Within r²SCAN, Au6ZnGa (space group P-6m2) is found to have a ΔEf of -0.08 eV atom⁻¹.